First-principles data

BiCoO$_2$S (Pmm2)
functional: rev-vdW-DF2
heat of formation: -0.69 eV atom⁻¹